First-principles data

Formula & Space group & Case & Functional & Remark & Result \\
\hline
m-HfO$_{2}$ & - & Cu$_{\mathrm{i}}$–Si$_{\mathrm{Hf}}$ pair, charge 0, C1 symmetry, local vibrational mode: the 2nd highest of 2, mainly a stretch of O-Si & r²SCAN & its lab check passed, but had no case like this & harmonic wavenumber ν̃ 914 cm⁻¹; harmonic LVM frequency ω with ³⁰Si instead of ²⁸Si as the defect Si atom 908 cm⁻¹; ¹⁸O-labelled mode wavenumber in the harmonic approximation (label replacing one ¹⁶O at 1.64 Å from the Si of the defect) 883 cm⁻¹ \\
rutile SnO$_{2}$ & P4$_{2}$/mnm & N$_{\mathrm{O}}$–In$_{\mathrm{Sn}}$ pair, charge +4, C1 symmetry, local vibrational mode: the 4th highest of 4, in a phonon gap & r²SCAN & its lab check passed, but had no case like this; may lie within the host's longitudinal optical band & harmonic wavenumber ν̃ 413 cm⁻¹; harmonic wavenumber after ¹⁴N → ¹⁵N isotopic substitution at the defect N atom 410 cm⁻¹ \\
a-Si$_{3}$N$_{4}$ surface (4.3 NH$_{2}$ nm⁻², 4.3 NH nm⁻²) & - & band of the Si-N stretch of NH2 bonded to Si (3 modes per cell) at the reacting site before the step N-H* + Hf(NMe2)4 → N-Hf(NMe2)3* + HNMe2, in-plane cell area of 1.2 nm² & rev-vdW-DF2 & such values missed their lab check in r2SCAN+rVV10; one small patch, and a learned potential made the glass & harmonic vibrational frequency (intensity-weighted average) 802 cm⁻¹ \\
α-cristobalite SiO$_{2}$(101) with a single-silanol density of 4.9 nm⁻² & - & band of the antisymmetric deformation of CH3 bonded to C (2 modes per cell) at the reacting site after the step O-H* + SiMe3(OEt) → O-SiMe2(OEt)* + CH4, in-plane cell area of 1.6 nm² & rev-vdW-DF2 & such values missed their lab check in r2SCAN+rVV10; the product may have lower forms & harmonic vibrational frequency (intensity-weighted average) 1434 cm⁻¹ \\
(2×1) Si(001) with H termination everywhere else & - & band of the antisymmetric deformation of SiH3 bonded to Si (2 modes per cell) at the reacting site after the step SiH3CH3(g) → SiH3* + CH3* (at the two atoms of one dimer (bare Si and bare Si)), in-plane cell area of 2.4 nm² & rev-vdW-DF2 & the product may have lower forms & harmonic vibrational frequency (intensity-weighted average) 906 cm⁻¹ \\
bare (110)-oriented W & - & band of the symmetric Ru-C stretch of CH bonded to two C and Ru (mixed with the symmetric W-Ru stretch of Ru bonded to five C and four W; one mode per cell) at the reacting site after the step RuCp2 → Ru(C5H5)* + C5H5*, in-plane cell area of 1.1 nm² & GGA-PBEsol & such values missed their lab check in r2SCAN+rVV10; the product may have lower forms & band position (harmonic approximation) 317 cm⁻¹ \\
rhombohedral LaAlO$_{3}$ & - & N$_{\mathrm{O}}$–Mg$_{\mathrm{Al}}$ pair, charge +2, C1 symmetry, local vibrational mode: the highest of 2 found about its light atoms & PBEsol at r2SCAN's lattice & its lab check passed, but had no case like this & harmonic wavenumber ν̃ 895 cm⁻¹ \\
amorphous InGaZnO$_{4}$ with 6.9 OH/nm² & - & band of the torsion of OH bonded to Ga (one mode per cell) at the reacting site before the step O-GaMe2* + H2O → O-GaMe(OH)* + CH4 (earlier: GaMe3 binds at O-H and loses Me as CH4), in-plane cell area of 1.2 nm² & GGA-PBEsol & such values missed their lab check in r2SCAN+rVV10; one small patch, and a learned potential made the glass; noisy force constants & band position (harmonic approximation) 568 cm⁻¹ \\
bare Ir(111) & - & band of the C-C stretch of CH2 bonded to C and Ir (one mode per cell) at the reacting site after the step Ru(EtCp)2 → C14H17Ru* + H* (Ru(EtCp)2 dissociates at a C-H bond of an ethyl's CH3), 1.0 nm² cell & rev-vdW-DF2 & such values missed their lab check in r2SCAN+rVV10; the product may have lower forms & band position (harmonic approximation) 970 cm⁻¹ \\
bare (0001)-oriented Ru & - & band of the symmetric W-F stretch of F bonded to W (one mode per cell) at the reacting site after the step WF5* → WF4* + F* (earlier: WF6 dissociates at its bond to F), in-plane cell area of 1.0 nm² & rev-vdW-DF2 & such values missed their lab check in r2SCAN+rVV10; the product may have lower forms & band position (harmonic approximation) 670 cm⁻¹ \\
tetragonal SrTiO$_{3}$ & I4/mcm & H$_{\mathrm{i}}$–Mg$_{\mathrm{Ti}}$ pair, charge -1, Cs symmetry, local vibrational mode: the 3rd highest of 3, a bend or wag of H across its bond to O & r²SCAN & the perfect host has unstable modes in r2SCAN & harmonic wavenumber ν̃ 972 cm⁻¹ \\
4H-SiC & P6$_{3}$mc & P$_{\mathrm{C}}$–Cl$_{\mathrm{C}}$ pair, 4H polytype, charge 0, Cs symmetry, local vibrational mode: the highest of 3, mainly a stretch of Si-P, in a phonon gap & PBEsol at r2SCAN's lattice & its lab check passed, but had no case like this & harmonic wavenumber ν̃ 671 cm⁻¹ \\
bare (110)-oriented Mo & - & band of the antisymmetric Mo-O stretch of O bonded to three Mo (the lower in wavenumber of 2 such; one mode per cell) at the reacting site after the step OMe* → O* + CH3* (earlier: OMe is adsorbed alone), in-plane cell area of 1.1 nm² & rev-vdW-DF2 & such values missed their lab check in r2SCAN+rVV10; the product may have lower forms & band position (harmonic approximation) 343 cm⁻¹ \\
2H-WSe$_{2}$ & - & P$_{\mathrm{Se}}$–N$_{\mathrm{Se}}$ pair, 2H polytype, at the measured lattice, charge 0, C1 symmetry, local vibrational mode: the 4th highest of 7 & r²SCAN & - & harmonic wavenumber ν̃ 367 cm⁻¹ \\
cubic In$_{2}$O$_{3}$ & - & Si$_{\mathrm{In}}$–N$_{\mathrm{O}}$ pair, charge +4, C1 symmetry, local vibrational mode: the 3rd highest of 6 found about its light atoms & r²SCAN & its lab check passed, but had no case like this; the defect has a further local mode, which wasn't calculated & harmonic wavenumber ν̃ 873 cm⁻¹; harmonic LVM frequency ω with ³⁰Si instead of ²⁸Si as the defect Si atom 863 cm⁻¹; ¹⁸O-labelled mode wavenumber in the harmonic approximation (label replacing one ¹⁶O at 1.64 Å from the Si of the defect) 858 cm⁻¹ \\
InP & - & O$_{\mathrm{P}}$–Be$_{\mathrm{In}}$ pair, charge 0, C3v symmetry, local vibrational mode: the highest of 8, 2-fold degenerate & RPBE at r2SCAN's lattice & - & harmonic mode frequency ω (64-site supercell, Brillouin zone sampled at one point) 582 cm⁻¹ \\
germanium (100)-(2×1) surface with one SH group and one hydrogen atom per dimer and the groups lined up on one side of the row & - & band of the bend of SH bonded to Ge (mixed with the rock of CH3 bonded to Si; one mode per cell) at the reacting site after the step S-H* + SiMe3(NMe2) → S-SiMe3* + HNMe2, in-plane cell area of 1.3 nm² & rev-vdW-DF2 & the product may have lower forms & band position (harmonic approximation) 742 cm⁻¹ \\
ZnTe & - & P$_{\mathrm{Te}}$–Al$_{\mathrm{Zn}}$ pair, charge 0, C3v symmetry, local vibrational mode: the 2nd highest of 6 found about its light atoms, 2-fold degenerate & r²SCAN & the defect has a further local mode, which wasn't calculated; further local modes may be missing & harmonic wavenumber ν̃ 326 cm⁻¹; harmonic mode frequency ω (64-site supercell, Brillouin zone sampled at one point) 326 cm⁻¹ \\
beta-Ga$_{2}$O$_{3}$ & C2/m & N$_{\mathrm{O}}$–C$_{\mathrm{O}}$ pair, charge +1, at a 3-fold site of O, C1 symmetry, local vibrational mode: the highest of 2, mainly a stretch of N-C & PBEsol at r2SCAN's lattice & its lab check passed, but had no case like this & harmonic wavenumber ν̃ 1464 cm⁻¹ \\
zinc-blende AlAs & F-43m & Te on As's site next to interstitial H, charge 0, C3v symmetry, local vibrational mode: the highest of 2, mainly a stretch of Al-H & HSE06 at r2SCAN's lattice & - & harmonic mode frequency ω (64-site supercell, Brillouin zone sampled at one point) 1536 cm⁻¹ \\
bare Co(0001) & - & band of the S-C stretch of CH2 bonded to C and S (one mode per cell) at the reacting site after the step EtSH → SEt* + H* (EtSH dissociates at a bond to H), 0.8 nm² cell & r2SCAN+rVV10 & such values missed their lab check in r2SCAN+rVV10; the product may have lower forms & band position (harmonic approximation) 603 cm⁻¹; harmonic frequency of the deuterated isotopologue (D replacing H) 574 cm⁻¹ \\
2H-MoS$_{2}$ & P6$_{3}$/mmc & N$_{\mathrm{S}}$–Cl$_{\mathrm{S}}$ pair, 2H polytype, at the measured lattice, charge 0, C3v symmetry, local vibrational mode: the 2nd highest of 3 & r²SCAN & - & harmonic wavenumber ν̃ 567 cm⁻¹; harmonic wavenumber after ¹⁴N → ¹⁵N isotopic substitution at the defect N atom 551 cm⁻¹ \\
Si2N2O & Cmc21 & B on Si's site next to P on Si's site, charge 0, C1 symmetry, local vibrational mode: the highest of 2, mainly a stretch of O-P & HSE06 at r2SCAN's lattice & its lab check passed, but had no case like this; may lie within the host's longitudinal optical band & harmonic wavenumber ν̃ 1261 cm⁻¹ \\
wurtzite BeO & P6$_{3}$mc & H$_{\mathrm{i}}$–V$_{\mathrm{O}}$ pair, charge -1, Cs symmetry, local vibrational mode: the 2nd highest of 3 & r²SCAN & - & harmonic wavenumber ν̃ 1696 cm⁻¹; ω$_{harm}$ (defect H → D) 1258 cm⁻¹ \\